Computed values

W₂ReS₆ in #8, free-standing 2D crystal, 1 layer
functional: r²SCAN+D3(BJ)
cleavage energy: 0.46 J/m²